DFT results

Al<sub>2</sub>As<sub>2</sub>Ga<sub>2</sub>PSb (Aem2), -4.5% biaxial strain in the (010) plane by GGA-PBEsol -> V/N 22.2 Å^3/atom